crystal	symmetry	method	largest spin moment on one atom [μB]
hexagonal CeCuSn	No. 194	DFT (PBE)	0.766